| Formula | Case | Functional | Remark | ¹⁷O quadrupole coupling constant (C_Q) [MHz] |
|---|---|---|---|---|
| amorphous InGaZnO4 | O atom (bonded to 2 In and 2 Ga; 2.99 Å from the defect) at an O vacancy holding two H (charge +2; as one H on metal and a hydroxyl; the missing O was bonded to 2 In, 1 Ga and 1 Zn; nearest metals Ga at 2.0 Å, In at 2.2 Å, Zn at 2.5 Å, In at 2.5 Å and Zn at 3.2 Å) | LAK on r2SCAN geometries | such values missed their lab check; a learned potential made the glass | -2.01 |